First-principles data

Q: What does r2SCAN+SOC give for a MoV4(0001) slab (R-3m, #166) (t_film = 13.0 Å)?
A: The surface energy σ is 3.23 J/m².

Q: What does HSE06 give for an AlLaGe2(001) slab (Cmcm, #63) (t_film = 9.4 Å) (remark: doubtful: it includes the strain energy of another functional's geometry)?
A: The surface energy σ is 0.46 J/m².

Q: What does r2SCAN+rVV10 give for a ZnBe2Te3(010) slab (Cc, #9) (t_film = 6.1 Å)?
A: The surface energy σ is 0.54 J/m².

Task: estimate the r2SCAN+SOC result for an InAgIrMg(110) slab (F-43m, #216) (t_film = 4.6 Å) (remark: doubtful: it includes the strain energy of another functional's geometry).
Answer: surface energy σ 1.03 J/m²

Q: What does r2SCAN+SOC give for an Al2Nb3(100) slab (P4/mbm, #127) (t_film = 17.4 Å) (remark: doubtful: it includes the strain energy of another functional's geometry)?
A: The surface energy σ is 2.64 J/m².

Q: What does HSE06 give for a NbHfLaN3(100) slab (P2_1/m, #11) (t_film = 11.1 Å) (remark: doubtful: it includes the strain energy of another functional's geometry)?
A: The surface energy σ is 2.22 J/m².

Task: estimate the HSE06 result for the (100) surface of YPt2Si (Pnma) (3.6 Å film) (remark: doubtful: it includes the strain energy of another functional's geometry).
Answer: surface energy σ 1.74 J/m²

Q: What does PBEsol+D3(BJ) give for a Bi2MgO6(001) slab (P4_2/mnm, #136) (t_film = 4.9 Å)?
A: The surface energy σ is 2.07 J/m².

Task: estimate the OFR2 result for a ZnMgTe2(010) slab (Pna2_1, #33) (t_film = 17.7 Å) (remark: doubtful: it includes the strain energy of another functional's geometry).
Answer: surface energy σ 0.32 J/m²

Task: estimate the EAM (force field) result for a Mo2Ta5(101) slab (I4/mmm, #139) (t_film = 9.6 Å).
Answer: surface energy σ 2.44 J/m²

Q: What does HSE06 give for the (110) surface of TiNbSi4 (C2/m) (10.2 Å film) (remark: doubtful: it includes the strain energy of another functional's geometry)?
A: The surface energy σ is 1.85 J/m².

Task: estimate the HSE06 result for a WTa3HfC5(110) slab (I4mm, #107) (t_film = 6.7 Å) (remark: doubtful: it includes the strain energy of another functional's geometry).
Answer: surface energy σ 1.54 J/m²